At the r²SCAN on HSE06 geometries level, a N–Sc defect pair (N(O)–Sc(Hf)) in polar orthorhombic HfO2 (space group Pca21, no. 29) (charge +3, spin 1/2, on the O site with 3 Hf at a mean 2.10 Å, about C1 symmetry) (remark: the electron may be partly the host's own) shows a total hafnium spin population of 0.02 electrons, a total nitrogen spin population of 0.55 electrons, a total oxygen spin population of 0.42 electrons and a total scandium spin population of 0.02 electrons.

According to optB88-vdW//rev-vdW-DF2, N2H4(ads) → NH2NH(ads) + H(ads) on MeCp-covered Ir(211) (1.6 MeCp/nm²) (1.82 nm² cell) (remark: the same calculation in rev-vdW-DF2 missed its lab check on clean surfaces' barriers; the clean surface's cell may differ in width) has a ΔEa,app (covered − clean), with gas-phase reference states of 0.32 eV.

According to HISS, a Si vacancy with added 2 H near the interface of pseudomorphic Si0.75Ge0.25 on Si(001) (3.4 Å into the Si0.75Ge0.25 from interface 1) (remark: one site in one model; a nearby site is lower; a lower state of another sort isn't counted; not checked against measurements) has a reaction energy ΔE of passivation by atom exchange with H2 molecules, for a Fermi level in the middle of the Si0.75Ge0.25 band gap (ΔE < 0 if exothermic) of -1.89 eV.

According to r²SCAN on r²SCAN+rVV10 geometries, a Cl atom (in ClH2Si; bonded to Si) of the adsorbed product of the step SiH2Cl2 → SiH2Cl* + Cl* on clean (111) surface of gold (coverage 0.86 per nm²) (remark: the real surface's full reconstruction is left out; the product may have lower forms) has a ground-state QTAIM charge of Cl of -0.75 e, a final-state partial charge on Cl from Bader analysis, including the charge of the core hole of -0.04 e and a screening electrons gained by the adsorbate with the core hole (Bader count, which overstates charge transfer) of 0.65.

At the r2SCAN meta-GGA level, a self-supporting film (orientation (11-20), thickness 0.84 nm) of trigonal Pd2Al3 (space group P-3m1, no. 164) (4 atomic layers, 300 K, current along [1-100]) (remark: not checked against measurements) shows a ballistic conductance per unit width for a Fermi level shift of -0.2 eV of 6.75 G₀/nm, a ballistic conductance per unit width for a Fermi level shift of -0.1 eV of 6.42 G₀/nm, a ballistic conductance per unit width for a Fermi level shift of +0.1 eV of 7.18 G₀/nm and a ballistic conductance per unit width for a Fermi level shift of +0.2 eV of 6.96 G₀/nm.

According to r²SCAN+rVV10, the reaction Al-O + H2 → Al-H + H-O of one molecule with one Al-O bond in Al2SiO5 (amorphous) (at one 1.92 Å bond picked for a low transition state, with the attacked Al bonded to 5 O, and the leaving O to 3 Al at angles of 124° and 127° to the bond, with the molecule beside it, before it reacts) (remark: a learned potential made the glass) has a Bader effective charge of the Al being attacked of 2.52 e, an atoms-in-molecules (AIM) net charge of the leaving oxygen of -1.66 e, a Bader charge of the molecule-derived attacking H of 0.05 e and a transferred-H Bader charge of -0.06 e.

At the B3LYP-D4/C-PCM level, the second transition state in the aqueous cleavage of the Si-O bond of Si(OH)3-OSn(OH)3 (a cluster model of a silicate of Sn) by HF (3 further explicit waters, etchant at 1 mol/L, associative path; at this point: 2 H transfers) shows a Si–O_LG distance (LG: leaving group) of 1.731 Å and a modulus of the imaginary frequency ωi of 478 cm-1.

According to LAK on r²SCAN geometries, a Zn atom (bonded to 4 O; 3.89 Å from the defect) at interstitial H (charge +1; as a hydroxyl; nearest metals Zn at 2.4 Å, Zn at 2.5 Å, Ga at 2.6 Å, Zn at 2.7 Å and Ga at 3.4 Å) in amorphous Ga-Zn oxide (Ga:Zn = 1:2) (remark: such values missed their lab check; a learned potential made the glass; includes a lasting rearrangement of the glass) has a ⁶⁷Zn quadrupolar coupling constant C_Q of -18.6 MHz.

According to rev-vdW-DF2, SiH2 adsorbed on Si-terminated Mo3Si(110) precovered with 5.9 O per nm² (1.35 nm² cell) (remark: the layer rearranges into a higher form than its reference, and a lower one may exist) has a d_min(Si_ads-Si_surf) of 2.40 Å, a nearest-neighbour Si_ads–Mo_surf distance of 2.46 Å, a nearest-neighbour H_ads–Mo_surf distance of 1.81 Å and a length of the longest Si-H bond within the adsorbed species of 1.77 Å.

At the PBEsol ΔSCF on r²SCAN+rVV10 geometries level, a C atom (bonded to 3 H and C; 3.4 Å above the adsorbate-free surface's top heavy atom) of intact adsorbed AlEt3 on clean (0001) surface of cobalt (coverage 1.19 per nm²) (remark: its lab check passed, but had no case like this; partly dissociated, with a bond stretched by over 18%; at best metastable, as a reacted form is lower) shows a binding energy of the C 1s photoemission line (zero at the Fermi level, calibrated using one measured line) of 284.45 eV.

At the DD-PBE0 on HSE06 geometries level, substitutional Pt on the Hf site in ordered Hf0.5Zr0.5O2 (space group Pc, no. 7) (polar orthorhombic phase, Hf and Zr in alternate (001) planes, charge -3, spin 1/2, about C1 symmetry, nucleus: O with 2 Zr at 2.05 to 2.19 Å and 1 Hf at 2.15 Å, 2.64 Å from the atom with the most spin) (remark: this charge is never the stable one; the sign means little, as η is near 1) shows a ¹⁷O NQCC of -1.30 MHz.

According to HSE06 hybrid DFT, N on O's site near the interface of SiO2 on the polar faces of GaN (6.0 Å into the amorphous SiO2 from interface 2, the N face, (000-1), of GaN against SiO2, at a site bonded to 2 Si) (remark: one site in one model; includes a wider rearrangement of the stack; not converged with the cell's size; this method missed its lab check) has an effective Hubbard correlation energy U of the defect at charge +1 of -1.73 eV.

According to PBEsol ΔSCF on r²SCAN+rVV10 geometries, a surface Ga atom (bonded to 3 N, and to C of the adsorbate; 0.1 Å below the adsorbate-free surface's top heavy atom) beside intact adsorbed hexafluoroacetylacetone (enol) on bare GaN(10-10) (coverage 1.01 per nm²) (remark: its lab check passed, but had no case like this; at best metastable, as a reacted form is lower) has a XPS chemical shift of Ga 2p3/2 from the substrate component of 0.64 eV.

According to ωB97M-V//ωB97X-D3(BJ), the gas-phase ligand exchange Rh(acac)(cod) + Al(CH3)2Cl → Rh(cod)Cl + Al(acac)(CH3)2 (acac: acetylacetonate, cod: 1,5-cyclooctadiene) (remark: not checked against measurements) has an enthalpy change at 298 K from the separated reactants to the singlet activated complex of step 2 of 2 of -80.6 kJ mol⁻¹.

At the r²SCAN on r²SCAN+rVV10 geometries level, reacted CF2 (split into CHFO (with OH from the slab, with no bond to the surface) and F (on Mg)) on hydroxyl-terminated MgO(111) with 13.1 bridging OH groups per square nanometer (coverage 1.09 per nm²) (remark: other products may be lower) shows an adsorbate-induced vacuum level shift relative to the adsorbate-free surface of 1.44 eV.

At the DD-PBE0 level, the F_O defect in a-In-Ga-O (In/Ga = 1/5) (at an O site originally bonded to Ga at 1.84 Å, Ga at 1.87 Å, In at 2.09 Å) (remark: a learned potential made the glass; not checked against measurements; one site in one model; includes a lasting rearrangement of the glass) shows a Fermi level, counted upwards from the conduction band minimum, at which the ion takes two electrons and parts into a neutral O vacancy and a distant ion (charge +1) of 0.14 eV.

According to BEEF-vdW on rev-vdW-DF2 geometries, an ordered monolayer of the aminosilane C12H29NSi (O-H* + R-SiMe2(NMe2) → O-SiMe2R* + HNMe2, R = octyl) on hydroxylated wurtzite ZnO(0001), with 5.6 bridging OH per nm² (remark: this kind of calculation missed its lab check; the polar slab has an unscreened field) has an optimal packing density in terms of energy per molecule, comparing 2.22 and 2.77 of 2.22 molecules/nm².

According to r2SCAN meta-GGA, an O atom (bonded to 2 In and 2 Ga; 2.78 Å from the defect) at an O vacancy holding two H (charge 0; as two H on metals; the missing O was bonded to 2 In and 1 Ga; nearest metals Ga at 2.0 Å, In at 2.0 Å, In at 2.2 Å, Ga at 3.2 Å and Ga at 3.4 Å) in amorphous indium gallium zinc oxide with an atomic ratio of In:Ga:Zn = 3:2:1 (remark: such values missed their lab check; a learned potential made the glass) has a C_Q(¹⁷O) of -1.45 MHz and an asymmetry parameter η of the electric field gradient tensor of 0.55.

At the DD-PBE0 on HSE06 geometries level, a Li–Ti defect pair (Li(Ga)–Ti(Ga)) in monoclinic Ga2O3 (charge 0, spin 1/2, on the Ga site with 4 O at a mean 1.84 Å and the Ga site with 6 O at a mean 2.00 Å, about C1 symmetry, nucleus: Ga with 6 O at 1.92 to 2.08 Å, 2.01 Å from the atom with the most spin) (remark: the sign means little, as η is near 1) shows a ⁶⁹Ga quadrupole coupling constant of -9.52 MHz.

According to r²SCAN-D4//ωB97X-D3(BJ), the gas-phase dissociative electron attachment e⁻ + V(NHMe)4 → V(NHMe)3 + NHMe⁻ (remark: not checked against measurements) has a thermochemical threshold Eth(0 K) of 2.99 eV.

According to r²SCAN+rVV10, dicobalt hexacarbonyl tert-butylacetylene adsorbed on Ge(100)-(2×1), with one Cl on each dimer atom (coverage 0.78 per nm², intact) has an E_def(surface) of 0.01 eV, an adsorbate strain energy (distortion/interaction analysis) of 0.02 eV, an interaction energy of the strained adsorbate and surface in the distortion/interaction analysis of -0.65 eV and a non-local van der Waals contribution to the adsorption energy of -0.50 eV.

According to DD-r²SCAN, an As–Cl defect pair (As(Si)–Cl(C)) in 4H-SiC (on the hexagonal site of C and the hexagonal site of Si, net spin 1 μB at charge +1 and 0 μB at charge 0) (remark: depends on the cell's size; such values missed their lab check) has a vertical luminescence energy for conduction-band electron capture, initial defect charge +1 of 0.40 eV, a vertical photoionization energy for electron emission from charge state 0 of 1.31 eV, a vertical emission energy for recombination of a valence band hole with the defect in charge state 0 of 2.19 eV and a vertical excitation energy from the VBM to the defect level, initial charge state +1 of 3.10 eV.

According to DFT (PBEsol), a vacancy–H defect pair (Va(W)–H(i)) in tungstenite (WS2) (space group P63/mmc, no. 194) (2H polytype, at the measured lattice, charge -1, Cs symmetry, local vibrational mode: the 3rd highest of 3, a bend or wag of H across its bond to S) (remark: the ground state's spin is unsure) has a harmonic frequency ω of 633 cm-1.

At the rev-vdW-DF2 level, a single Sb adatom on Ru(0001), with a full layer of H in fcc hollows (remark: the same calculation in r2SCAN+rVV10 missed its lab check on barriers) shows an adatom migration barrier for hopping in the most favorable direction of 0.975 eV.

At the r²SCAN+rVV10 level, the polar Pca2₁ phase of Hf0.5Zr0.5O2 with 6.25 cat.% Ba and compensating vacancies on 3.12% of O sites ((111) film at 0% biaxial strain, one quasi-random Hf15Zr15Ba2O62 cell, single domain, axis 1 the long one and 3 along the polarization as counted from fluorite) (remark: not checked against measurements) shows an elastic tensor component C11 of 353 GPa, an elastic tensor component C22 of 325 GPa, an elastic tensor component C33 of 336 GPa, an elastic tensor component C23 of 106 GPa, an elastic tensor component C13 of 104 GPa and an elastic tensor component C12 of 128 GPa.

According to r²SCAN-D4/SMD//B3LYP-D4, aqueous oxalic acid attack on the Zn-O bond joining Zn(OH)(H2O)2 and OSn(OH)3 in a cluster model of an In/Ga/Zn/Sn oxide like IGZO or ITO (3 further explicit waters, etchant at 1 mol/L, a path on which the metal first binds the new group) (remark: this method missed its lab check; includes the metal's uptake of water; the metal may hold too few waters; forms with a further bridge, which can be much lower, were left out) has a ΔGRC relative to isolated reactants (T = 25 °C) of -143.8 kJ mol⁻¹, a Gibbs free energy of the first transition state (Zn-O bond formation) relative to the separated reactants at 25 °C of -141.8 kJ mol⁻¹, a free energy of the second transition state (formation of the Zn–O bond) relative to the isolated reactants at 25 °C of -146.5 kJ mol⁻¹, a ΔG(IM2) relative to isolated reactants (bond unbroken, new metal-bound group other than H₂O, T = 25 °C) of -155.6 kJ mol⁻¹ and a free energy of the third transition state (Zn-O bond breaking) with respect to the isolated reactants at 25 °C of -144.2 kJ mol⁻¹.

According to RPBE on r²SCAN geometries, Sn diffusion by exchange with a vacancy in trigonal W2C (space group P-31m, no. 162) (on W's site, paired with a vacancy of W) (remark: the same calculation in r2SCAN missed its lab check) has an activation energy for diffusion with a frozen-in vacancy concentration of 2.29 eV.

According to HSE06 (partly with r²SCAN force constants) + T-matrix and Boltzmann transport, interstitial F in zinc-blende AlAs (space group F-43m) (charge -1, no free-carrier scattering, 1e20 defects/cm³) (remark: the same calculation in r2SCAN missed its lab check on dopants that give free carriers; the defect's scattering is probably a little low) has an average inverse relaxation time for phonon-defect scattering at 0.5 THz of 0.017 ns⁻¹, an average inverse relaxation time for phonon-defect scattering at 1 THz of 0.31 ns⁻¹, an average inverse relaxation time for phonon-defect scattering at 1.5 THz of 2.0 ns⁻¹, an average inverse relaxation time for phonon-defect scattering at 2 THz of 16 ns⁻¹, an average inverse relaxation time for phonon-defect scattering at 3 THz of 65 ns⁻¹ and an average inverse relaxation time for phonon-defect scattering at 4 THz of 53 ns⁻¹.

At the r²SCAN+rVV10 level, the reaction Si* + F* + Hacnac(g) → Si(acnac)* + HF(g) (acnac = 4-iminopent-2-en-2-olate) at a top Si atom (originally bonded to 3 N and 1 F) on (0001)-oriented β-Si3N4 with a mixed surface termination of F (6.0 per nm²) and NH (6.0 per nm²) (1.50 nm² cell) (remark: not checked against measurements) shows a ligand uptake energy (negative = exothermic) of 0.69 eV.

According to DFT (PBEsol), Zn on Y's site next to a vacancy of Y in cubic Y2O3 (space group Ia-3) (in the lowest form on its migration path) (remark: the pair may not be bound; a rival form or path lies close; not checked against measurements) has a lowest principal elastic dipole moment at charge -4 and EF = Ev (positive sign: defect expands the lattice) of 6.8 eV, a median eigenvalue of Pij for q = -4 and EF = Ev (positive = lattice expansion) of 10.2 eV and a largest principal elastic dipole component, q = -4, Fermi level referenced to and set at the VBM (positive sign for lattice dilation) of 17.6 eV.

At the ωB97M-V//ωB97X-D3(BJ) level, the product complex of the gas-phase ligand exchange Sb(N(CH3)2)3 + Al(CH3)3 → Sb(N(CH3)2)2(CH3) + Al(N(CH3)2)(CH3)2 (singlet) (remark: not checked against measurements) shows an enthalpy relative to the separated reactants at 298 K of -197.1 kJ mol⁻¹.

According to HSE06 on r²SCAN geometries, S-doped InN (P63mc, 2.78% of N sites substituted, 8.9×10²⁰ cm⁻³) (periodic array of neutral dopants, at the undoped r2SCAN lattice, no spin-orbit coupling) (remark: not checked against measurements) has a ratio of free-electron concentration to dopant concentration of 1 and a theoretical intrinsic band gap of the host material of 0.660 eV.